{"formula": "Li4Bi2Al2Se3S5", "sg": "P1", "xc": "DFT-PBEsol", "CBM effective mass [m₀]": 0.54}
{"formula": "LiLuNiPb", "sg": "F-43m", "xc": "DFT-r2SCAN", "CBM effective mass [m₀]": 0.61}